Simulation summary

Calculations on hexagonal Mn2MoN (space group P-6m2) with N12 yield a formation energy of -0.15 eV per atom.
With DFT-PBEsol, we obtain for tetragonal Ta2PdSi2 (space group P4/mbm) a D(E) averaged from about 0.2 eV below to about 0.2 eV above EF of 0.496 states/eV per atom.
Calculations on Ca4FeNi2C5 (space group C2/m) (+3% biaxial strain in the (001) plane, other dimensions held) with DFT-PBEsol (remark: not the ground state) yield a nearest-neighbor distance averaged over all atoms of 1.909 angstrom, a minimum distance from Ca to its nearest neighbors of 2.583 angstrom and a distance from calcium to the furthest atom in its first coordination sphere of 3.251 angstrom.
Calculations on Cu2ZnGeS4 (space group Ama2) with DFT-PBEsol yield a formation energy of -0.48 eV per atom.